Formula, Space group, Theory, Formation energy per atom [eV per atom]
orthorhombic lithium silver sulfide (LiAg3S2), "Pccm, no. 49", r²SCAN+rVV10, -0.43
triclinic CuMgMn3Ti3O12, "P1, no. 1", r²SCAN, -2.58
trigonal La3Pt3As2P, "P-3m1, no. 164", r²SCAN, -1.49
orthorhombic Cs2AlH2(BH4), "Cmcm, no. 63", r²SCAN, -0.37
TiVN2, R-3m, r²SCAN, -1.62
trigonal titanium aluminum carbide (Ti4Al3C2), "P3m1, no. 156", r²SCAN, -0.59
Ba4Ac2GeTe5, P-3m1, r²SCAN+rVV10, -1.86
monoclinic NaSbS2, -, r²SCAN, -0.81
Mn2VMoO6, P1, r²SCAN+U, -2.13
BaCoO2, P3121, PBE, -1.68
KCuBrCl2, I4/mcm, r²SCAN+rVV10, -1.28
Sr2FeRhO6, I4/mmm, r²SCAN, -2.05
orthorhombic Be7B3O7N3, "Pmm2, no. 25", PBE, -2.20
cubic lithium lead oxide (Li4PbO4), "P-43m, no. 215", r²SCANh, -1.70
monoclinic BN2S2OF7, "P2_1/m, no. 11", r²SCAN+D4, -1.54
trigonal thorium iridium chloride (Th2IrCl2), "P-3m1, no. 164", r²SCAN+rVV10, -1.76